{"compound": "YMn2Cu2As2Te2", "space_group": "P-3m1", "method": "DFT (r2SCAN)", "largest site-resolved magnetic moment [μ_B]": 3.97, "net magnetization [T]": 0.00, "absolute spin polarisation at the Fermi level [%]": 0.00, "ferromagnetic stabilization energy relative to the lowest competing magnetic order [meV per magnetic atom]": -105}
{"compound": "monoclinic K3Mn2Sb3TeTi", "space_group": "Cm", "method": "r2SCAN+rVV10", "largest site-resolved magnetic moment [μ_B]": 4.28, "net magnetization [T]": 0.00, "ferromagnetic stabilization energy relative to the lowest competing magnetic order [meV per magnetic atom]": -19}
{"compound": "orthorhombic AcCoO3", "space_group": "Ibam", "method": "r2SCAN+U", "largest site-resolved magnetic moment [μ_B]": 2.88, "net magnetization [T]": 0.00, "ferromagnetic stabilization energy relative to the lowest competing magnetic order [meV per magnetic atom]": -1.3}
{"compound": "FeNi2Bi", "space_group": "I4/mmm", "method": "r2SCAN+rVV10", "remark": "the magnetic order is undecided", "largest site-resolved magnetic moment [μ_B]": 3.18, "net magnetization [T]": 0.72, "absolute spin polarisation at the Fermi level [%]": 18, "ferromagnetic stabilization energy relative to the lowest competing magnetic order [meV per magnetic atom]": 1}
{"compound": "trigonal B18Cl32Co3N18Ni4V9", "space_group": "P3m1", "method": "r2SCAN+rVV10", "remark": "the magnetic order is undecided", "largest site-resolved magnetic moment [μ_B]": 2.62, "net magnetization [T]": 0.08, "ferromagnetic stabilization energy relative to the lowest competing magnetic order [meV per magnetic atom]": -29}
{"compound": "tetragonal FeHg2LiTe4", "space_group": "I-42m", "method": "r2SCAN+rVV10", "largest site-resolved magnetic moment [μ_B]": 3.54, "net magnetization [T]": 0.00, "ferromagnetic stabilization energy relative to the lowest competing magnetic order [meV per magnetic atom]": -102.5}
{"compound": "tetragonal MnTe2Ti", "space_group": "P4/mmm", "method": "r2SCAN+rVV10", "remark": "the magnetic order is undecided", "largest site-resolved magnetic moment [μ_B]": 4.02, "net magnetization [T]": 0.00, "absolute spin polarisation at the Fermi level [%]": 0.00, "ferromagnetic stabilization energy relative to the lowest competing magnetic order [meV per magnetic atom]": -3}
{"compound": "trigonal FeHIn2O5", "space_group": "P3m1", "method": "r2SCAN+rVV10", "largest site-resolved magnetic moment [μ_B]": 3.68, "net magnetization [T]": 0.00, "ferromagnetic stabilization energy relative to the lowest competing magnetic order [meV per magnetic atom]": -277}
{"compound": "tetragonal Co2Cu3N3Sr2", "space_group": "P4_2/mmc", "method": "DFT (r2SCAN)", "largest site-resolved magnetic moment [μ_B]": 1.85, "net magnetization [T]": 0.33, "absolute spin polarisation at the Fermi level [%]": 90, "ferromagnetic stabilization energy relative to the lowest competing magnetic order [meV per magnetic atom]": 5}
{"compound": "orthorhombic Fe4S3", "space_group": "Pna2_1", "method": "r2SCAN+rVV10", "largest site-resolved magnetic moment [μ_B]": 2.97, "net magnetization [T]": 0.00}
{"compound": "monoclinic N3VW", "space_group": "C2/c", "method": "DFT (r2SCAN)", "remark": "the magnetic order is undecided", "largest site-resolved magnetic moment [μ_B]": 0.32, "net magnetization [T]": 0.09, "absolute spin polarisation at the Fermi level [%]": 10, "ferromagnetic stabilization energy relative to the lowest competing magnetic order [meV per magnetic atom]": 0.0}
{"compound": "ZrTiVO6", "space_group": "P212121", "method": "r2SCAN+U", "largest site-resolved magnetic moment [μ_B]": 0.76, "net magnetization [T]": 0.12, "ferromagnetic stabilization energy relative to the lowest competing magnetic order [meV per magnetic atom]": 0.8}
{"compound": "cubic CoPd6Te", "space_group": "Fm-3m", "method": "DFT (r2SCAN)", "remark": "the magnetic order is undecided", "largest site-resolved magnetic moment [μ_B]": 2.36, "net magnetization [T]": 0.27, "absolute spin polarisation at the Fermi level [%]": 14, "ferromagnetic stabilization energy relative to the lowest competing magnetic order [meV per magnetic atom]": 2}
{"compound": "triclinic CrF7Mo", "space_group": "P1", "method": "r2SCAN+U+rVV10", "largest site-resolved magnetic moment [μ_B]": 2.40, "net magnetization [T]": 0.00, "ferromagnetic stabilization energy relative to the lowest competing magnetic order [meV per magnetic atom]": -5}
{"compound": "monoclinic Mg3N2Se2V", "space_group": "Pc", "method": "r2SCAN+rVV10", "remark": "the magnetic order is undecided", "largest site-resolved magnetic moment [μ_B]": 1.42, "absolute spin polarisation at the Fermi level [%]": 98}
{"compound": "triclinic CuNiW2", "space_group": "P1", "method": "DFT (r2SCAN)", "remark": "the magnetic order is undecided", "largest site-resolved magnetic moment [μ_B]": 0.55, "net magnetization [T]": 0.03, "absolute spin polarisation at the Fermi level [%]": 8, "ferromagnetic stabilization energy relative to the lowest competing magnetic order [meV per magnetic atom]": 0.0}
{"compound": "monoclinic O5RuY2", "space_group": "P2_1/c", "method": "r2SCAN+rVV10", "largest site-resolved magnetic moment [μ_B]": 1.15, "net magnetization [T]": 0.00, "ferromagnetic stabilization energy relative to the lowest competing magnetic order [meV per magnetic atom]": -8}
{"compound": "triclinic Cr2LuMo5O12", "space_group": "P1", "method": "r2SCAN+U", "remark": "the magnetic order is undecided", "largest site-resolved magnetic moment [μ_B]": 2.45, "net magnetization [T]": 0.15, "ferromagnetic stabilization energy relative to the lowest competing magnetic order [meV per magnetic atom]": -134}
{"compound": "trigonal Fe2GaGeMn2", "space_group": "P3m1", "method": "DFT (r2SCAN)", "remark": "the magnetic order is undecided", "largest site-resolved magnetic moment [μ_B]": 3.76, "net magnetization [T]": 0.42, "absolute spin polarisation at the Fermi level [%]": 0.00, "ferromagnetic stabilization energy relative to the lowest competing magnetic order [meV per magnetic atom]": -29}
{"compound": "tetragonal Bi2FeTe5", "space_group": "I4/mmm", "method": "r2SCAN+rVV10", "largest site-resolved magnetic moment [μ_B]": 3.40, "net magnetization [T]": 0.00, "absolute spin polarisation at the Fermi level [%]": 0.00, "ferromagnetic stabilization energy relative to the lowest competing magnetic order [meV per magnetic atom]": -88}
{"compound": "triclinic CrF8Ru", "space_group": "P-1", "method": "r2SCAN+U+rVV10", "largest site-resolved magnetic moment [μ_B]": 1.96, "net magnetization [T]": 0.00, "absolute spin polarisation at the Fermi level [%]": 100, "ferromagnetic stabilization energy relative to the lowest competing magnetic order [meV per magnetic atom]": -52}
{"compound": "cubic CoNiScSn", "space_group": "F-43m", "method": "DFT (PBEsol)", "remark": "the magnetic order is undecided", "largest site-resolved magnetic moment [μ_B]": 0.47, "net magnetization [T]": 0.00, "absolute spin polarisation at the Fermi level [%]": 0.00, "ferromagnetic stabilization energy relative to the lowest competing magnetic order [meV per magnetic atom]": -1}
{"compound": "triclinic Gd2Mg2O5", "space_group": "P-1", "method": "DFT (r2SCAN)", "remark": "the magnetic order is undecided", "largest site-resolved magnetic moment [μ_B]": 6.86, "net magnetization [T]": 0.00, "ferromagnetic stabilization energy relative to the lowest competing magnetic order [meV per magnetic atom]": -4}
{"compound": "hexagonal BFeIr2", "space_group": "P6_3/mmc", "method": "DFT (r2SCAN)", "largest site-resolved magnetic moment [μ_B]": 3.25, "net magnetization [T]": 0.84, "absolute spin polarisation at the Fermi level [%]": 40, "ferromagnetic stabilization energy relative to the lowest competing magnetic order [meV per magnetic atom]": 71}
{"compound": "tetragonal B2CoOs4Sc2W", "space_group": "P4/mmm", "method": "DFT (r2SCAN)", "largest site-resolved magnetic moment [μ_B]": 1.49, "net magnetization [T]": 0.00, "absolute spin polarisation at the Fermi level [%]": 0.00, "ferromagnetic stabilization energy relative to the lowest competing magnetic order [meV per magnetic atom]": -9}
{"compound": "monoclinic CrLiS3Ta", "space_group": "Cm", "method": "r2SCAN+rVV10", "remark": "the magnetic order is undecided", "largest site-resolved magnetic moment [μ_B]": 3.10, "net magnetization [T]": 0.00, "absolute spin polarisation at the Fermi level [%]": 0.00}
{"compound": "LiV3Rh4Sb3Te", "space_group": "P-43m", "method": "DFT (r2SCAN)", "largest site-resolved magnetic moment [μ_B]": 1.57, "absolute spin polarisation at the Fermi level [%]": 23}
{"compound": "hexagonal B2Fe8MgTh", "space_group": "P6/mmm", "method": "DFT (r2SCAN)", "largest site-resolved magnetic moment [μ_B]": 2.79, "net magnetization [T]": 1.33, "absolute spin polarisation at the Fermi level [%]": 26, "ferromagnetic stabilization energy relative to the lowest competing magnetic order [meV per magnetic atom]": 41}
{"compound": "hexagonal Nb4Se6Te2Ti", "space_group": "P6_3/mmc", "method": "DFT (r2SCAN)", "remark": "the magnetic order is undecided", "largest site-resolved magnetic moment [μ_B]": 0.79, "net magnetization [T]": 0.00, "absolute spin polarisation at the Fermi level [%]": 0.00}
{"compound": "monoclinic Cu3O4Si", "space_group": "C2", "method": "hybrid DFT (HSE06)", "largest site-resolved magnetic moment [μ_B]": 0.70, "net magnetization [T]": 0.00, "ferromagnetic stabilization energy relative to the lowest competing magnetic order [meV per magnetic atom]": -2}
{"compound": "orthorhombic HTlV", "space_group": "Pmm2", "method": "DFT (r2SCAN)", "largest site-resolved magnetic moment [μ_B]": 1.49, "net magnetization [T]": 0.00, "absolute spin polarisation at the Fermi level [%]": 2}
{"compound": "CuZnFe4O8", "space_group": "F-43m", "experiment": "Cu0.5Zn0.5Fe2O4 (alloy, Fd-3m): saturation moment per atom 0.671 μB", "method": "r2SCAN+U", "largest site-resolved magnetic moment [μ_B]": 3.98, "net magnetization [T]": 0.00, "ferromagnetic stabilization energy relative to the lowest competing magnetic order [meV per magnetic atom]": -51}